* titanium monoxide (TiO) [P-62m, No. 189], Rh substituting for Ti (3-fold site), sublattice concentration 1/18: PET-OMAD-S (machine-learned potential) substitution energy 3.57 eV
* wurtzite-stannite copper zinc silicon selenide, Cd substituting for Zn, sublattice concentration 1/4: BEEF-vdW (remark: doubtful: it includes the strain energy of another functional's geometry) substitution energy 0.20 eV
* Zr<sub>3</sub>AlC<sub>2</sub> MAX phase, Sn substituting for Zr (6-fold site), sublattice concentration 1/18: HSE06 substitution energy 6.16 eV
* I4 Ra1 [P-1, No. 2], S substituting for I (site 2 of 4), sublattice concentration 1/24: r²SCAN+D3(BJ)-ATM (remark: doubtful: it includes the strain energy of another functional's geometry) substitution energy 1.70 eV
* Mo2 S8 Ta1 V1 [Pmm2, No. 25], Cr substituting for Mo (site 2 of 2), sublattice concentration 1/4: OFR2 (remark: doubtful: it includes the strain energy of another functional's geometry) substitution energy 0.78 eV
* delafossite silver gallium oxide [R-3m, No. 166], Au substituting for Ga, sublattice concentration 1/7: HSE06 (remark: doubtful: it includes the strain energy of another functional's geometry) substitution energy 6.62 eV
* orthorhombic ruthenium diboride, vanadium substituting for Ru, sublattice concentration 1/8: HSE06 (remark: doubtful: it includes the strain energy of another functional's geometry) substitution energy -0.89 eV
* Ir3Co [P-6m2], Fe substituting for Ir (next to 12 Ir), 1 in 27: PBEsol substitution energy -0.41 eV
* ordered W<sub>0.8</sub>Mo<sub>0.2</sub>C [P-6m2, No. 187], Nb substituting for W (site 1 of 2), sublattice concentration 1/16: PBEsol substitution energy 0.08 eV
* Cd2 O6 W1 Zn1 [P2<sub>1</sub>/c, No. 14], Hg substituting for Zn, sublattice concentration 1/4: PBEsol substitution energy 3.02 eV
* kesterite Cu2ZnGeS4 [I-4], P substituting for Zn, 1 in 5: LDA (remark: doubtful: it includes the strain energy of another functional's geometry) substitution energy 3.66 eV
* ordered In<sub>0.5</sub>Ga<sub>0.25</sub>Al<sub>0.25</sub>As [R3m, No. 160], Si substituting for Al, sublattice concentration 1/4: PBEsol (remark: doubtful) substitution energy 1.40 eV
* V2AlC MAX phase [P63/mmc], Zr substituting for V, 1 in 16: r2SCAN substitution energy 0.58 eV
* monoclinic tungsten diphosphide, Sr substituting for W, sublattice concentration 1/12: PET-OMat-S (machine-learned potential) substitution energy 2.62 eV
* Fe3Ni5 [Cmmm], Pd substituting for Ni (site 2 of 3), 1 in 20: r2SCAN (remark: doubtful: it includes the strain energy of another functional's geometry) substitution energy 0.20 eV
* strontium orthostannate (Sr<sub>2</sub>SnO<sub>4</sub>) [P4<sub>2</sub>/ncm, No. 138], S substituting for O (site 1 of 3), sublattice concentration 1/16: MACE-MPA-0 (machine-learned potential) substitution energy 3.79 eV
* Ga4 Ir2 Ru1 Sr1 [R-3m, No. 166], Cu substituting for Ru, sublattice concentration 1/4: r²SCAN+rVV10 substitution energy 0.48 eV
* HfTiSe3Te [P21/m], Bi substituting for Ti, 1 in 4: r²SCAN+D3(BJ) substitution energy 3.18 eV
* Ba2WO3F4 [Cc], P substituting for O (site 2 of 3), 1 in 12: r²SCAN+D3(BJ)-ATM substitution energy 6.58 eV
* magnesium germanium phosphide (MgGeP<sub>2</sub>) [I-42d, No. 122], Pd substituting for Mg, sublattice concentration 1/8: PET-OMAD-S (machine-learned potential) substitution energy 1.03 eV
* Al2 In1 P2 Sb1 [Cm, No. 8], N substituting for P (next to 3 Al and 1 In), sublattice concentration 1/12: LDA (remark: doubtful: it includes the strain energy of another functional's geometry) substitution energy -0.06 eV
* chalcopyrite silver aluminium telluride, Mo substituting for Ag, sublattice concentration 1/8: r2SCAN substitution energy 2.79 eV
* Pt3 S4 Se4 Sn1 [P-3m1, No. 164], P substituting for S (site 1 of 2), sublattice concentration 1/16: HSE06+D3(BJ) (remark: doubtful: it includes the strain energy of another functional's geometry) substitution energy 0.38 eV
* ordered Ga<sub>0.25</sub>Al<sub>0.75</sub>As [I-42m, No. 121], Hg substituting for Al (site 1 of 2), sublattice concentration 1/12: PBEsol+D3(BJ) (remark: doubtful: it includes the strain energy of another functional's geometry) substitution energy 1.40 eV
* Ti<sub>2</sub>GaC MAX phase, F substituting for C, sublattice concentration 1/8: r²SCAN+D3(BJ)-ATM (remark: doubtful) substitution energy -1.18 eV
* Heusler NbRu<sub>2</sub>Al, Bi substituting for Al, sublattice concentration 1/8: LDA substitution energy 3.63 eV
* Cu3 Sb1 Se4 [Pmn2<sub>1</sub>, No. 31], Te substituting for Se (site 1 of 3), sublattice concentration 1/16: HSE06 (remark: doubtful: it includes the strain energy of another functional's geometry) substitution energy 0.44 eV
* C3 Cr1 Ta2 [P-3m1, No. 164], Nb substituting for Cr, sublattice concentration 1/8: r2SCAN substitution energy -1.28 eV
* Co2 Te2 Y7 [Imm2, No. 44], P substituting for Te (8-fold site), sublattice concentration 1/6: PBEsol substitution energy 0.10 eV
* strontium monofluorophosphate (SrPO<sub>3</sub>F) [P2<sub>1</sub>/c, No. 14], H substituting for F, sublattice concentration 1/4: r²SCAN+D4 substitution energy 3.85 eV
* Ge1 I2 Sr4 Te1 [P2/m, No. 10], P substituting for Ge, sublattice concentration 1/4: MACE-MPA-0 (machine-learned potential) substitution energy -1.26 eV
* As3 Ga2 In1 [P1, No. 1], Sn substituting for In, sublattice concentration 1/6: r2SCAN (remark: doubtful) substitution energy 1.04 eV